DFT results

[r2SCAN+rVV10] SnF4 surface with (001) orientation, reaction Sn* + en(g) → Sn(en)* (en = ethylenediamine) at a top Sn atom (originally bonded to 6 F), 1.65 nm² cell (remark: not checked against measurements): reaction energy of the ligand's uptake = -2.69 eV